SrCrMn2F8 [Cmmm], (100) surface, 7.0-Å-thick slab
functional: r2SCAN+rVV10
remark: not the ground state
ionization potential: 3.88 eV

Cd5HgTe6 [C2], (100) surface, 20.7-Å-thick slab
functional: r²SCAN
ionization potential: 5.37 eV

PdRuF6 [R-3], (10-10) surface, 7.2-Å-thick slab
functional: HSE06
ionization potential: 7.19 eV

CsInVCl6 [P312], (11-20) surface, 6.5 Å film
functional: r2SCAN+rVV10
remark: not the ground state
ionization potential: 5.01 eV

Pb4SnSe5 [C2/m], (100) surface, 18.6-Å-thick slab
functional: r2SCAN+rVV10
ionization potential: 4.43 eV

stishovite (SiO2) [P42/mnm], (100) surface, 10.5 Å film
functional: LDA
ionization potential: 8.88 eV
observed: SiO2 (amorphous): ionisation energy 9.4 eV

ScSb5Se6Te3 [Cm], sheet, 1 layer
functional: r2SCAN+D3(BJ)
remark: doubtful
ionization potential: 4.87 eV

mercury(II) iodide (HgI2) [I41/amd], ultrathin sheet, 1L nanosheet
functional: HSE06+D3
ionization potential: 7.06 eV

Sr3AsBi [Pmmn], (100) surface, 7.2-Å-thick slab
functional: r2SCAN+SOC
ionization potential: 3.55 eV

Ta3O7F [Cmmm], (010) surface, 16.0 Å film
functional: HISS
ionization potential: 7.15 eV

HgGa2Se2 [C2/m], (010) surface, 9.3-Å-thick slab
functional: TM
ionization potential: 4.99 eV

Ba4PBiO [I4mm], (100) surface, 10.2-Å-thick slab
functional: HISS+SOC
ionization potential: 1.98 eV